{"compound": "MnPt8", "space_group": "I4/mmm", "method": "DFT-PBEsol", "lowest zone-center optical phonon frequency (negative if imaginary) [cm⁻¹]": 98.55}